crystal, symmetry, case, functional, computed band gap E_g [eV]
InAlSb2, R3m, +0.75% biaxial strain in the (0001) plane, GLLB-SC, 0.91
Rb3VO4 (rubidium orthovanadate), I-42m, on the lattice of K3VO4, hybrid DFT (HSE06), 5.13
B1 Nb2 Ru6, Fm-3m, -, DFT-PBEsol, 0.00
C2 Hf3 Si2 V1, P3m1, -, HISS, 0.00
Bi1 Nb1 O6 Pb2, C2/m, on the lattice of Ba2BiNbO6, TPSSh, 2.59
As1 Ca1 Mg1 Sb1 Sr1, Cmc21, -, DFT-PBEsol, 0.91
B1 Ga3 In2 P6, Pmm2, -, PBEsol+D3, 0.40
Cs2NaLiZn2Se4, C222, -, hybrid DFT (HSE06), 2.68
Al2 S2 Se2 Zn1, P2, -, DFT-PBEsol, 2.36
cubic cadmium peroxide, -, -3.6% biaxial strain in the (110) plane, hybrid DFT (HSE06), 3.06
YPd, Cmcm, "+2.4% uniaxial strain along [010], other dimensions held", DFT (r2SCAN), 0.00
GeSi5N8, F-43m, at 4 GPa, GFN1-xTB (tight binding), 4.00
Cd1 Mg1 S7 Zn5, R3m, -, hybrid DFT (HSE06), 2.90
As1 Ga4 P1 Sb2, Pmm2, -, hybrid DFT (HSE06), 0.70
B2PAs, P-4m2, at 12 GPa, hybrid DFT (HSE06), 1.73
B4 V1 Zr1, P6/mmm, -, DFT-PBEsol, 0.00